Q: What does hybrid DFT (HSE06) give for SrAgIn2Sn in I4mm, no. 107 (remark: doubtful: it includes the strain energy of another functional's geometry)?
A: The ΔEf is -0.39 eV atom⁻¹.

Task: estimate the DFT (r2SCAN) result for Sr3Pd7In2 in R-3m.
Answer: near-Fermi-level density of states (DOS, window half-width ≈ 0.4 eV) 0.412 states/eV per atom

Q: What does hybrid DFT (HSE06) give for the (100) surface of ZrTaC2 in P4/nmm (8.0 Å film)?
A: The vacuum work function is 3.38 eV.

Task: estimate the HSE12 result for the (10-10) surface of CsKNa2Te2 in P-3m1 (13.9 Å film) (remark: doubtful: it includes the strain energy of another functional's geometry).
Answer: specific surface energy 0.48 J m-2

Q: What does PBEsol+DMFT give for Mo replacing Sn in fluorite-type PtSn2 in Fm-3m, no. 225 (1-in-16 replacement)?
A: The largest long-lived d-shell local moment in the paramagnetic state is 1.033 μB and the highest instantaneous on-site magnetic moment of the d electrons is 2.128 μB.

Task: estimate the EAM (force field) result for CoCu8 in I4/mmm, no. 139.
Answer: second-order elastic constant C44 79.71 GPa, maximum zone-centre vibrational frequency of the computational cell 246.4 cm^-1, Poisson's ratio (Hill) 0.332, longitudinal wave speed cL in a polycrystal 4.763 km/s, shear sound speed (polycrystalline) 2.391 km/s and Debye temperature from elastic constants 351.1 K

Task: estimate the DFT-PBEsol result for a (10-10)-oriented AgF surface in P6_3/mmc, no. 194 (10.6-Å-thick slab).
Answer: vacuum work function 5.59 eV

Q: What does DFT (r2SCAN) give for a (001)-oriented Ir2In5 surface in C2/c, no. 15 (11.4-Å-thick slab)?
A: The near-Fermi-level density of states (DOS, window half-width ≈ 0.2 eV) is 0.350 states/eV per atom.

Task: estimate the AM05 result for a (100)-oriented Sr5CaZn6 surface in Cmmm, no. 65 (8.0-Å-thick slab).
Answer: near-Fermi-level density of states (DOS, window half-width ≈ 0.2 eV) 0.641 states/eV per atom

Q: What does DFT (r2SCAN) give for Ag2CdSiSeTe3 in Cm, no. 8?
A: The ΔEf is -0.27 eV atom⁻¹.

Task: estimate the DFT-PBEsol result for a (110)-oriented Sr3Rh4Zn2 surface in C2/m, no. 12 (8.0-Å-thick slab).
Answer: vacuum work function 3.06 eV

Q: What does DFT (LDA) give for a (10-11)-oriented KSnF3 surface in R-3, no. 148 (10.7-Å-thick slab)?
A: The calculated bandgap is 3.75 eV.

Q: What does r2SCAN+SOC give for Ga replacing B in NiB in C2/c, no. 15 (1-in-16 replacement) (remark: doubtful: it includes the strain energy of another functional's geometry)?
A: The substitutional energy is 1.90 eV.

Q: What does hybrid DFT (HSE06) give for NaLi3H4Se4 in P2, no. 3?
A: The shear sound speed (polycrystalline) is 1.508 km/s and the Debye temperature from elastic constants is 185.7 K.

Task: estimate the DFT-PBEsol result for a (11-20)-oriented CoCu6Al surface in R-3m, no. 166 (8.0-Å-thick slab).
Answer: near-Fermi-level density of states (DOS, window half-width ≈ 0.2 eV) 0.716 states/eV per atom, spin polarisation in the vicinity of the Fermi level -47.03 % and maximum atom-resolved spin moment 1.629 μB

Q: What does MACE-MPA-0 (machine-learned potential) give for a (110)-oriented half-Heusler ThRhSb surface (11.7-Å-thick slab)?
A: The specific surface energy is 1.08 J m-2.

Q: What does HSE12s give for Heusler NbCo2Al?
A: The calculated bandgap is 0.00 eV.

Q: What does r2SCAN+rVV10 give for Ir replacing Pt in LiLaPtSn in F-43m, no. 216 (1-in-8 replacement)?
A: The substitutional energy is 1.29 eV.

Q: What does DFT (r2SCAN) give for Co replacing Fe in Mn2Fe2PtNi11 in P2/m, no. 10 (1-in-4 replacement)?
A: The near-Fermi-level density of states (DOS, window half-width ≈ 0.4 eV) is 0.593 states/eV per atom, the spin polarisation in the vicinity of the Fermi level is -49.96 %, the net magnetic moment of the simulation cell (spin only) is 42.44 μB and the maximum atom-resolved spin moment is 3.675 μB.

Q: What does hybrid DFT (HSE06) give for a neutral vacant As site (site 7 of 7) in InGa5AlAs7 in R3m, no. 160 (42-atom host supercell)?
A: The calculated widest gap in the density of states around EF is 0.239 eV and the calculated HOMO-LUMO gap is 0.000 eV.

Task: estimate the r2SCAN+SOC result for neutral H at an interstitial site in HfTa4Nb2C7 in P-1, no. 2 (28-atom host supercell).
Answer: near-Fermi-level density of states (DOS, window half-width ≈ 0.4 eV) 0.264 states/eV per atom

Q: What does SevenNet-0 (machine-learned potential) give for KMnVF6 in P312, no. 149?
A: The average volume per atom is 17.1 Å³/atom.

Q: What does r2SCAN+D3(BJ) give for MgGeO3 in P2_1/m, no. 11?
A: The electron effective mass is 0.38 m₀.

Q: What does r2SCAN+D4 give for AcGaF6 in R-3m, no. 166?
A: The electron effective mass is 0.48 m₀.

Q: What does DFT-PBEsol give for a (100)-oriented BaMnAs2O8 surface in C2/m, no. 12 (4.0-Å-thick slab) (remark: not the ground state)?
A: The magnetic moment per atom is 0.08 μB/atom.

Task: estimate the MS-PBEl result for a (001)-oriented SrCaAg surface in C2/m, no. 12 (21.7-Å-thick slab) (remark: doubtful: it includes the strain energy of another functional's geometry).
Answer: specific surface energy 0.52 J m-2

Q: What does hybrid DFT (HSE06) give for a (100)-oriented SrAg2SbAs surface in P4/nmm, no. 129 (11.5-Å-thick slab)?
A: The near-Fermi-level density of states (DOS, window half-width ≈ 0.2 eV) is 0.383 states/eV per atom.

Q: What does DFT (r2SCAN) give for V4W4Sn in Imm2?
A: The average nearest-neighbor distance around W (CN = 2) is 2.591 angstrom.

Q: What does hybrid DFT (HSE06) give for Hf6In2N in P-3m1, no. 164?
A: The calculated bandgap is 0.00 eV.

Task: estimate the PBEsol+DMFT result for Ni8P in I4/mmm, no. 139.
Answer: largest long-lived d-shell local moment in the paramagnetic state 0.193 μB, highest instantaneous on-site magnetic moment of the d electrons 1.029 μB and m*/m_band 1.826

Task: estimate the MS1 result for beta-CoAl.
Answer: average volume per atom 11.3 Å³/atom

Q: What does SCAN+rVV10 give for a (100)-oriented CoSb2-type RhP2 surface (10.6-Å-thick slab)?
A: The electron affinity is 5.31 eV.